compound, system, functional, remark, result
InGaZnO4 in a low-density amorphous state at 4.75 g/cm³, "In atom (with a share of the trapped electrons; neighbours O at 2.15, 2.15 and 2.22 Å; nearest metal Zn at 2.67 Å; 3.53 Å from the defect) at interstitial H (charge -1; as a hydroxyl; nearest metals Zn at 2.4 Å, In at 2.5 Å, Zn at 2.5 Å, Zn at 2.9 Å and Ga at 3.1 Å)", HSE06 ΔSCF on r2SCAN geometries, "not checked against measurements; a learned potential made the glass; metals trap two of the electrons, and in HSE06 such forms are almost never as stable as charge +1; without the cell's charged background, about 0.2 eV higher per unit of positive charge", indium 3d core-level binding energy minus its mean value in the film without defects -0.31 eV
amorphous Si3N4 with 4.3 F and 4.3 NH per nm², "MoCl5 adsorbed, 1.16 nm² cell, gas at 10 Pa", transition-state theory on r2SCAN+rVV10, not checked against measurements; one patch of a glass that a learned potential made; the slab has a lower form, "log10(θ) at adsorption-desorption equilibrium for the intact molecule, 250 °C, reactions ignored -5.1"
gaseous RhH(EtCp)(SiH3)(CO), -, ωB97X-D3(BJ), -, μ 3.22 D
an isolated pair of neutral K and Zr atoms, "lowest electronic state found, classical scattering by the repulsive part of the potential, by centre-of-mass energy", scalar-relativistic PBE0, not checked against measurements, diffusion cross section at 100 eV 4.27 Å²; diffusion cross section at 300 eV 2.52 Å²; diffusion cross section at 1000 eV 1.27 Å²; diffusion cross section at 3000 eV 0.606 Å²